Computed values

| Crystal | Symmetry | System | Theory | Remark | Substitution energy [eV] |
|---|---|---|---|---|---|
| In2Ga2As3Sb | Pmm2 | Zn substituting for Ga (next to 4 As), 1 in 8 | r2SCAN | doubtful | 0.36 |
| Cr2GaC MAX phase | - | scandium substitutional on chromium, 1-in-16 replacement | TM | doubtful: it includes the strain energy of another functional's geometry | -0.41 |
| Li2Cu2TeO6 | C2/m | Na substituting for Li, 1 in 8 | BEEF-vdW | doubtful: it includes the strain energy of another functional's geometry | 0.55 |
| zinc-blende GaN | F-43m | antimony substitutional on gallium, 1-in-16 replacement | PET-OMat-S (machine-learned potential) | - | 4.24 |
| Hf2MoRu | P4/mmm | gold substitutional on ruthenium, 1-in-8 replacement | r²SCAN+rVV10 | - | 0.42 |
| ordered CdSe0.4Te0.6 | Cm | antimony substitutional on selenium, 1-in-6 replacement | SevenNet-l3i5 (machine-learned potential) | - | 1.33 |
| inverse Heusler Mn2CoGa | F-43m | cadmium substitutional on manganese (next to 4 Co and 4 Mn), 1-in-16 replacement | r2SCAN | doubtful | 1.18 |
| Ba2AuO2Br | R-3m | Te substituting for Br, 1 in 4 | r2SCAN | - | 3.21 |
| L12 Fe3Ga | - | silver substitutional on gallium, 1-in-8 replacement | PBEsol | - | 2.09 |
| CuAl6 | I4/mmm | cobalt substitutional on copper, 1-in-5 replacement | SOGGA11 | - | -0.79 |
| Al2TeSe4 | I4/m | phosphorus substitutional on selenium, 1-in-16 replacement | PET-OMat-S+D3(BJ) (machine-learned potential) | - | 1.27 |
| HfV2MoO6 | R3 | Ta substituting for V (site 1 of 2), 1 in 8 | r2SCAN | doubtful: two programs disagree under PBEsol | -4.51 |